Simulation summary

Within HSE06, Mn₂MoO₆ (P1̄, #2) is found to have a total magnetic moment per atom of 0.00 Bohr magnetons per atom.
Within r2SCAN+rVV10, KYMo2O8 (Pbcn) is found to have a cell volume per atom of 15.0 Å^3/atom.
Within r²SCAN, Cu₂TiO₄ (P2/m, #10) is found to have a crystal density of 5.37 g/cm3, a formation energy ΔEcp relative to the most competing phases of 36 meV atom⁻¹ and a cohesive energy per atom of 5.24 eV atom⁻¹.
Fe₄Al₂O₉ (P3̄c1, #165) was studied in r²SCAN, where its crystal density equals 4.90 g/cm3, its formation energy ΔEcp relative to the most competing phases equals 41 meV atom⁻¹ and its cohesive energy per atom equals 5.61 eV atom⁻¹.
Ag₂₆W₇O₃₄ (P2, #3) was studied in HSE06, where its cell volume per atom equals 15.7 Å^3/atom.
KTi(CN₂)₂ (R3̄m, #166) was studied in r²SCAN, where its E_f equals -0.53 eV atom⁻¹.
Mg₃Sb₂S(101̄1) (P6̄m2, #187) was studied in r2SCAN+rVV10 (remark: perhaps lowered by a distortion), where its E_surf equals 0.35 J m-2.
Within r2SCAN+U, SrTiO2 (P4mm) is found to have a total magnetic moment per atom of 0.00 Bohr magnetons per atom.